When CdTi2I4 (No. 12) ((001)-plane biaxial strain: +1.6%, cell clamped out of plane) is calculated with PBEsol, the energy difference ΔE with respect to the unstrained lattice is 1.330 meV per atom and the ⟨σ_∥⟩ (tension positive) is 0.646 GPa. When HfZr2Pd4As4 (Pm) (+2.25% uniaxial strain along [001]) is calculated with r²SCAN, the energy difference ΔE with respect to the unstrained lattice is 4.502 meV per atom and the σ (uniaxial, tension positive) is 3.514 GPa. When Hg3SnS4 (No. 215) ((001) plane strained biaxially by +1%) is calculated with PET-OMAD-S+D3(BJ) (machine-learned potential), the energy difference ΔE with respect to the unstrained lattice is -0.044 meV per atom and the ⟨σ_∥⟩ (tension positive) is 0.017 GPa. We ran r²SCAN on Cu2Au3 (No. 164) (uniaxial [11-20] strain of +3.6%, laterally clamped) (remark: doubtful) and found that its energy difference ΔE with respect to the unstrained lattice is 10.46 meV per atom.